Simulation summary

an O vacancy near the interface of SiO2 on the polar faces of 4H-SiC (0.4 Å into the amorphous SiO2 from interface 2, the C face, (000-1), of 4H-SiC against SiO2, total charge +1, reaction: among the atoms of Si-H-C, a step that breaks C-H and forms C-Si and O-H) was studied in r2SCAN + transition-state theory with a kT/h prefactor (remark: one path at one site in one model; a more direct path may be much lower; more than one step, with one saddle converged; not checked against measurements), where its log10 of the ZPE-corrected forward rate constant in s⁻¹ at 125 °C equals -6.5 and its log10 of the ZPE-corrected forward rate constant in s⁻¹ at 400 °C equals 1.6.